Calculated properties

Crystal  System  Theory  Remark  s-like net spin within the atom's PAW radius [electrons]  p contribution to the atom's net spin in its projector augmented-wave (PAW) sphere [electrons]  net spin of d character in the atom's projector augmented-wave sphere [electrons]
amorphous InGaZnO4 (cooled at 270 K/ps)  In atom (neighbours O at 2.09, 2.15, 2.18, 2.36, 2.36 and 2.41 Å; nearest metal Zn at 2.93 Å; 5.06 Å from the defect) at an O vacancy holding one H (charge 0; as H on metal; the missing O was bonded to 1 In, 1 Ga and 2 Zn; nearest metals Ga at 1.8 Å, Zn at 2.1 Å, In at 2.4 Å, Zn at 2.6 Å and Ga at 2.6 Å)  DFT (r2SCAN)  a learned potential made the glass; this form is never the stable one in HSE06  0.002  0.001  0.000